Computed values

compound, symmetry, system, theory, remark, result
tetragonal ScHfZr2, "P4/mmm, No. 123", "neutral antisite Zr on the Hf sublattice, 32-atom supercell", DFT (r2SCAN), -, average outward displacement of the defect's nearest neighbors 0.013 Å; maximum host-atom displacement 0.015 Å
trigonal Ti2Ni3Cu(11-20) surface, "P-3m1, No. 164", thickness t = 4.1 Å, DFT (PBEsol), -, work function φ 4.3 eV
Fe5PtPdNi3, P4mm, -, DFT (PBEsol), -, a 2.581 Å; cell parameter along the c axis 17.80 Å; density 10.60 g/cm^3; mean NN distance 2.512 Å; shortest interatomic distance 2.481 Å
orthorhombic CaMg2Ir(110) surface, "Cmcm, No. 63", thickness t = 11.7 Å, rev-vdW-DF2, doubtful, mean density of states in a window of roughly ±0.2 eV centred on E_F 0.541 states/eV per atom
trigonal NiAgCu2In2(11-20) surface, "P3m1, No. 156", thickness t = 6.6 Å, optPBE-vdW, doubtful: the cell's symmetry or starting geometry may have kept it from a lower structure, work function φ 4.5 eV
tetragonal V4Cr3Ir, "P4/mmm, No. 123", "substitutional Hf on the vanadium site, 1 out of 16", HSEsol, -, mean density of states in a window of roughly ±0.4 eV centred on E_F 0.463 states/eV per atom
TiNiCu2, P21/m, "(010) surface, 3.8 Å film", r2SCAN+rVV10, -, surface energy σ 2.2 J m-2
monoclinic PdAgS4(010) surface, "P2/c, No. 13", thickness t = 7.7 Å, N12, -, calculated energy gap 0.0 eV
monoclinic Sr2CrNbO6, "C2/m, No. 12", -, LDA+U, not the ground state, highest spin moment of any atom 2.687 μ_B
trigonal CaBi2O6, "P-31m, No. 162", -, SCAN, -, directionally averaged hole effective mass (harmonic mean) 3.578 m_e
rhombohedral Sc2ZnO4, "R3m, No. 160", "substitutional S on the O site (site 2 of 4), 1 out of 16", SevenNet-l3i5 (machine-learned potential), -, substitution energy E_sub 3.6 eV
orthorhombic Y3GaSe2(010) surface, "Immm, No. 71", thickness t = 14.4 Å, hybrid DFT (HSE06), -, calculated energy gap 0.0 eV